Calculated properties

OFR2 run on B2 TiCo (Pm-3m) finished: volume = 13.3 Å³/atom
r2SCANh run on AgZnInSe3 (Cm) finished: energy of formation = -0.67 eV/atom
r2SCAN run on LaPd2In2(010) (P2_1/m) finished: work function = 3.69 eV
r2SCAN+U run on Ruddlesden-Popper Sr4Fe3O10 (remark: the magnetic order is undecided) finished: largest atomic moment = 3.56 μB, magnetisation = 0.68 T, size of the spin polarisation at Fermi level = 100 %, lead of parallel spins over the best other order = 1 meV per magnetic atom
r2SCAN+D4 run on Sb2AsSe (Cm) finished: volume = 26.1 Å³/atom
band alignment in G0W0 (on r2SCAN's bands) run on SmCrO4Cl(001) (C2/m) (remark: 4f levels left out) finished: ionisation energy by G0W0 = 9.28 eV
a hydrogen-like model (on r2SCAN+rVV10's band mass) run on MgHg4Se5 (I-4m2), interstitial H (remark: a hydrogen-like estimate) finished: defect's donor level by HSE06, below the conduction-band bottom = 0.00 eV, defect's deepest level by HSE06, from the nearer band edge = 0.00 eV
r2SCAN run on Ru2O5(100) (C2/c), slab: large finished: adsorption energy of S by r2SCAN = -1.43 eV
r2SCAN run on Os5ZnSi4(001) (P4/mmm) (remark: on the Os side of (001), next to Os) finished: barrier to splitting adsorbed N2 in r2SCAN = 1.08 eV, energy of N2's fragments side by side in r2SCAN = -0.97 eV, transition-state energy for splitting N2 in r2SCAN = -0.155 eV
r2SCAN run on Sr23Zr4TiO32 (Cmmm) finished: net moment = 0.00 μB/atom
r2SCAN run on β-ZrSb2(102) finished: surface energy = 0.89 J/m2
r2SCAN run on PdAl2(211) (Fm-3m) finished: surface energy = 1.17 J/m2
r2SCAN run on chalcopyrite ZnSiSb2 finished: energy of formation = -0.03 eV/atom
HSE06 run on CaYBiS4 (P2/m) finished: theoretical band gap = 1.83 eV
the study of doping limits (r2SCAN+rVV10, against HSE06's band edges) run on SrSn3Se4 (R-3m) finished: p-type doping limit above the valence-band top = -0.59 eV, n-type doping limit below the conduction-band bottom = 0.37 eV
r2SCAN run on G-phase Zr6Co16Ge7(111) finished: surface energy = 2.04 J/m2